Calculated properties

PET-OMat-S (machine-learned potential) gives Mg₂CdHgTe₄ (#82) (biaxial ε_∥ = +1.5%, (001) plane) a volume of 35.8 Å³/atom.
DFT-r2SCAN gives KBiNb₂O₆ (#121) a volume of 13.0 Å³/atom.
MACE-MPA-0 (machine-learned potential) gives MgGaAlS₃Se (#1) a volume of 23.5 Å³/atom.
OFR2 predicts that LaCrC₂ (#38) (P = 8 GPa) has a volume of 13.7 Å³/atom.
DFT-r2SCAN predicts that NbW₂Pt₂Al₄ (#21) (P = 2 GPa) has a volume of 15.4 Å³/atom.
DFT (LDA) predicts that SnGeO4 (Cmmm) has a volume of 10.5 Å³/atom.
DFT-PBEsol gives Ag₂SiTe₃ (#8) a volume of 29.6 Å³/atom.
DFT-PBEsol predicts that Ti₄RuAu (#123) has a volume of 15.6 Å³/atom.
rVV10 gives Sr₃In₂O₄Te₂ (#166) (P = 6 GPa) a volume of 19.1 Å³/atom.
PET-MAD-S 1.6 (machine-learned potential) predicts that Au₂CuZrTe₄ (#121) has a volume of 30.2 Å³/atom.
DFT-r2SCAN gives Pb₂NiF₆ (#164) a volume of 13.1 Å³/atom.
DFT-PBEsol predicts that La₄AsTe₃ (#166) has a volume of 31.5 Å³/atom.
rigid-ion Morse (force field) gives BaSrZr₂O₆ (#160) (P = 20 GPa) a volume of 13.4 Å³/atom.
DFT-PBEsol gives Hg₄ZnSe₂Te₃ (#160) a volume of 31.0 Å³/atom.
DFT-PBEsol predicts that MoRu₁₂ (#204) (biaxial ε_∥ = +1.5%, (001) plane) has a volume of 14.2 Å³/atom.
PET-OMat-S (machine-learned potential) gives TiRhPtCu (#47) (P = 1.5 GPa) a volume of 14.0 Å³/atom.